Calculated properties

NiZn₅O₆ [P3m1] (-1% biaxial strain in the (0001) plane) was studied in PBEsol (remark: doubtful), where its density of states within about 0.4 eV of the Fermi level equals 0.180 states/eV per atom, its largest spin moment on one atom equals 1.526 μB and its energy relative to the unstrained cell equals 1.361 meV/atom.